First-principles data

With r²SCAN+rVV10, we obtain for Hf(MeCp)2Me(OMe) adsorbed on amorphous Si3N4 with 4.3 NH2 and 4.3 NH per nm² (intact molecule, surface coverage 0.43 nm^-2) (remark: one small patch, and a learned potential made the glass; the surface is metastable, as it has a lower form) a shortest nonbonded distance from adsorbate Hf to surface H of 3.13 Å, a largest change in Hf-C bond length on adsorption of -0.037 Å, a largest change in Hf-O bond length on adsorption of 0.029 Å and a largest change in C-C bond length on adsorption of 0.012 Å.